Calculated properties

We ran ωB97X-D3(BJ) on the RhH(PF$_3$)$_3$···NH$_3$ precursor complex on the gas-phase oxidative-addition pathway to RhH$_2$(NH$_2$)(PF$_3$)$_3$ (spin-zero state) and found that its r(N–H) of the scissile bond is 1.01 Å, its MBO of the N–H bond that breaks in the reaction is 0.96, its r_Rh–N (bond formed during the reaction) is 2.21 Å, its Mayer bond order (MBO) of the Rh–N bond created during the reaction is 0.42, its r_Rh–H (bond formed during the reaction) is 2.75 Å and its Mayer bond order (MBO) of the Rh–H bond created during the reaction is 0.00.
When the gas-phase oxidative addition Ir(EtCp)(CO) + NH3 → IrH(EtCp)(NH2)(CO) is calculated with ωB97X-D3(BJ), the N–H distance in the product (broken bond) is 2.44 Å, the Mayer's bond order for the ruptured nitrogen-hydrogen bond in the reaction product is 0.02, the Ir–N internuclear separation for the product's new bond is 2.06 Å, the Ir–N Mayer bond order in the product (new bond) is 0.81, the Ir–H internuclear separation for the product's new bond is 1.58 Å and the Ir–H Mayer bond order in the product (new bond) is 0.87.